Simulation summary

With r²SCAN+rVV10, we obtain for MoCl5 adsorbed on a full inhibitor layer of butanethiol (bound by BuSH + F* → C4H9S* + HF; 4.2 per nm²) on amorphous HfO2 bearing 6.7 fluorine atoms per square nanometer (simulation cell cross-section 1.19 nm²) (remark: not checked against measurements; one patch of a glass that a learned potential made; the slab has a lower form) a molecular adsorption energy (negative if bound) of -0.77 eV.